First-principles data

Within r²SCAN+rVV10, Pnma Sb2Se3 (101)/Cmcm BaCu4S3 (011) is found to have a separation work of 0.65 J m-2, a smallest cross-interface atomic separation of 2.46 Å and an interface dipole of -0.09 eV. Fd-3m ZnAl2S4 (111)/P-3m1 MgI2 (0001) was studied in r²SCAN+rVV10, where its separation work equals 0.39 J m-2, its smallest cross-interface atomic separation equals 2.66 Å and its interface dipole equals 1.13 eV. Within r²SCAN+rVV10, Ibam SiS2(100) on Cmcm MgTi2O5(001) is found to have a separation work of 0.18 J m-2, a smallest cross-interface atomic separation of 2.80 Å and an interface dipole of -0.27 eV. Within r²SCAN+rVV10, Fm-3m Co2MnSn (100)/Pa-3 PdAs2 (100) is found to have a separation work of 3.51 J m-2, a smallest cross-interface atomic separation of 2.25 Å and a CPD of -0.88 eV. P21/m ZrS3 (001)/P-1 CaGe2O5 (10-1) was studied in r²SCAN+rVV10, where its separation work equals 0.35 J m-2, its smallest cross-interface atomic separation equals 2.86 Å and its interface dipole equals 0.01 eV. P4/mmm TiAl (110)/P4mm BaTiO3 (100) was studied in r²SCAN+rVV10 (remark: this method failed a lab check: work of separation), where its separation work equals 2.68 J m-2. La (001) on a Nb2C (01−11) (anti-CdI2 structure) substrate was studied in r²SCAN+rVV10, where its ideal work of separation (W_sep) equals 2.58 J m-2, its work of adhesion (lesser of the work of separation and twice the metal surface energy) equals 1.68 J m-2, its Young's contact angle equals 0 ° and its interfacial distance equals 2.49 Å. Within r²SCAN+rVV10, R3m MoS2 (0001)/R-3m CuRhO2 (10-11) is found to have a separation work of 0.64 J m-2, a smallest cross-interface atomic separation of 2.40 Å and an interface dipole of -0.62 eV. Cmcm Zr3AlN(021) on Pnma Zr3N4(100) was studied in r²SCAN+rVV10 (remark: this method failed a lab check: work of separation), where its separation work equals 3.60 J m-2. Within r²SCAN+rVV10, P4/mmm MnPt(101) on R-3 ZnPtF6(01-12) (remark: this method failed a lab check: work of separation) is found to have a separation work of 1.66 J m-2. Fm-3m Cu(110) on Pm-3m FeCo(110) was studied in r²SCAN+rVV10, where its separation work equals 3.60 J m-2, its smallest cross-interface atomic separation equals 2.33 Å and its CPD equals -0.50 eV. Within r²SCAN+rVV10, I-42m NiSi3P4 (102)/Ima2 Ca2Ga2O5 (010) is found to have a separation work of 1.46 J m-2, a smallest cross-interface atomic separation of 1.66 Å and an interface dipole of 1.51 eV. P42/nmc ZrO2 (101)/P-6m2 GaSe (0001) was studied in r²SCAN+rVV10, where its separation work equals 0.49 J m-2, its smallest cross-interface atomic separation equals 3.08 Å and its interface dipole equals 0.61 eV. Pbcn Mo2C (010)/F-43m GaN (110) was studied in r²SCAN+rVV10 (remark: this method failed a lab check: work of separation), where its separation work equals 2.94 J m-2. Fd-3m Ge (100)/P4mm PbTiO3 (100) was studied in r²SCAN+rVV10, where its separation work equals 1.50 J m-2, its smallest cross-interface atomic separation equals 1.97 Å and its interface dipole equals 0.63 eV. C2/m Nb2Se (001)/Pm-3m SrMg (110) was studied in r²SCAN+rVV10, where its separation work equals 1.35 J m-2, its smallest cross-interface atomic separation equals 2.74 Å and its CPD equals 0.70 eV. Within r²SCAN+rVV10, P63/mmc NiSb (10-11)/Pm-3m BaZrO3 (100) (remark: this method failed a lab check: work of separation) is found to have a separation work of 1.41 J m-2. Pm-3m HfIr3(110) on Fd-3m La2Hf2O7(110) was studied in r²SCAN+rVV10 (remark: this method failed a lab check: work of separation), where its separation work equals 1.52 J m-2. P63mc GaN (10-10)/Pnma YAlO3 (110) was studied in r²SCAN+rVV10, where its separation work equals 2.08 J m-2, its smallest cross-interface atomic separation equals 1.87 Å and its interface dipole equals 0.65 eV. I-42d ZnSnAs2 (110)/P-4m2 AlInP2 (100) [zincblende (110)] was studied in r²SCAN+rVV10, where its separation work equals 1.87 J m-2, its min. cross-interface atomic distance equals 2.33 Å and its interface dipole equals -0.09 eV. P212121 BaSiO3(001) on C2/m Ga2O3(100) was studied in r²SCAN+rVV10, where its separation work equals 1.08 J m-2, its smallest cross-interface atomic separation equals 1.93 Å and its interface dipole equals -1.85 eV. Im-3m Mo (111)/P63/mmc Co (0001) was studied in r²SCAN+rVV10, where its separation work equals 3.98 J m-2, its smallest cross-interface atomic separation equals 2.47 Å and its CPD equals -1.07 eV. Within r²SCAN+rVV10, Pa-3 SrN2O6(100) on R-3 ZnTiO3(10-14) is found to have a separation work of 0.55 J m-2, a smallest cross-interface atomic separation of 2.09 Å and an interface dipole of 0.18 eV. P63/mmc Zr (0001)/I41/amd NbBO4 (100) was studied in r²SCAN+rVV10 (remark: this method failed a lab check: work of separation), where its separation work equals 3.61 J m-2. Within r²SCAN+rVV10, Fd-3m MgCu2(111) on Fm-3m Cu(111) is found to have a separation work of 3.36 J m-2, a smallest cross-interface atomic separation of 2.47 Å and a CPD of -0.44 eV. Fm-3m Pt(111) on P63/m Si3N4(0001) was studied in r²SCAN+rVV10 (remark: this method failed a lab check: work of separation), where its separation work equals 3.27 J m-2. Within r²SCAN+rVV10, La(001) on B-ended TiB2(0001) (aluminium diboride structure) is found to have an ideal work of separation (W_sep) of 4.36 J m-2, a work of adhesion (lesser of the work of separation and twice the metal surface energy) of 1.68 J m-2, a Young's contact angle of 0 ° and an interfacial distance of 2.14 Å. Mo (110) on a N-terminated Ta2N (11−21) (ε-Fe2N structure) substrate was studied in r²SCAN+rVV10, where its ideal work of separation (W_sep) equals 3.78 J m-2, its work of adhesion (lesser of the work of separation and twice the metal surface energy) equals 3.78 J m-2, its Young's contact angle equals 83 ° and its interfacial distance equals 1.47 Å. Within r²SCAN+rVV10, C2/c Ta2O5 (100)/Fdd2 PtF4 (100) is found to have a separation work of 1.00 J m-2, a smallest cross-interface atomic separation of 2.07 Å and an interface dipole of -3.15 eV. P63/mmc V2GaC (0001)/P63/mmc Ti3Al (0001) was studied in r²SCAN+rVV10, where its separation work equals 5.23 J m-2, its smallest cross-interface atomic separation equals 2.74 Å and its CPD equals 0.55 eV. Pnma Sr2Ge (001)/Fm-3m MgSe (100) was studied in r²SCAN+rVV10, where its separation work equals 0.74 J m-2, its smallest cross-interface atomic separation equals 2.61 Å and its interface dipole equals -0.57 eV. Mo (110) on a BaWO4 (001) (scheelite structure) substrate was studied in r²SCAN+rVV10 (remark: this method failed a lab check: a work of adhesion's change between two substrates), where its ideal work of separation (W_sep) equals 1.32 J m-2, its work of adhesion (lesser of the work of separation and twice the metal surface energy) equals 1.32 J m-2 and its Young's contact angle equals 128 °.